## A15 Ti3Ir in Pm-3n
revPBE+D3 results
lattice constant a: 4.913 Å
experiment: a = 5.008 Å (A15)